First-principles data

| compound | symmetry | system | method | result |
|---|---|---|---|---|
| RhNi3Al4 | P4/mmm | - | HSE06 | elastic stiffness c33 238.3 GPa; elastic stiffness c44 122.5 GPa; Voigt-Reuss-Hill Poisson ratio ν_VRH 0.340; longitudinal sound velocity vl (polycrystalline) 6.367 km s⁻¹; speed of sound (shear waves, polycrystal) 3.135 km s⁻¹; Debye temperature (elastic) 456.0 K |
| CSe2 | P42/mnm | - | optB86b-vdW | elastic stiffness c33 8.56 GPa; elastic stiffness c44 3.15 GPa; Voigt-Reuss-Hill Poisson ratio ν_VRH 0.346 |
| Sc4PtAg2Ga | R-3m | - | GGA-PBEsol | elastic stiffness c33 185.3 GPa; elastic stiffness c44 35.34 GPa; Voigt-Reuss-Hill Poisson ratio ν_VRH 0.337; longitudinal sound velocity vl (polycrystalline) 4.563 km s⁻¹; speed of sound (shear waves, polycrystal) 2.261 km s⁻¹; Debye temperature (elastic) 285.7 K |
| Pb3Nb2TiO9 | P-3m1 | lattice fixed to that of Ba3Nb2TiO9 | r²SCAN | elastic stiffness c33 217.4 GPa; elastic stiffness c44 69.97 GPa; Voigt-Reuss-Hill Poisson ratio ν_VRH 0.345; longitudinal sound velocity vl (polycrystalline) 5.290 km s⁻¹; speed of sound (shear waves, polycrystal) 2.572 km s⁻¹; Debye temperature (elastic) 361.8 K |